First-principles data

Calculations on the (110) surface plane of tetragonal MoIr₂Al (space group P4/mmm, tetragonal) (thickness t = 6.0 Å) with GGA-PBEsol yield a work function of 4.90 eV.
With DFT-LDA, we obtain for the (112̄0) surface plane of trigonal InGaTe (space group P3m1, trigonal) (thickness t = 8.3 Å) a work function of 4.10 eV.
Calculations on the (11-20) surface of SrPtZn (space group P-6m2) (10.8 Å film) with GGA-PBEsol yield a work function of 3.24 eV.
Calculations on the (001) surface of WPd4 (space group I4/m) (9.6 Å film) with GGA-PBEsol yield a work function of 5.02 eV.
Calculations on the (101̄1) surface plane of rhombohedral Ru₃Co₂Ni₂ (space group R3̄m, rhombohedral) (thickness t = 8.9 Å) with GGA-PBEsol yield a work function of 4.80 eV.
Calculations on a (100) film of TiVAl2 (about 8 Å thick ({110} on the underlying tetragonal axes)) with r2SCAN-L yield a work function of 4.17 eV.
With r²SCAN, we obtain for the (110) surface plane of tetragonal RhPdZnAl (space group P4mm, tetragonal) (thickness t = 6.4 Å) a work function of 4.73 eV.
With r²SCAN, we obtain for the (010) surface plane of orthorhombic VWMo₂Si₈ (space group Cmm2, orthorhombic) (thickness t = 3.9 Å) a work function of 4.46 eV.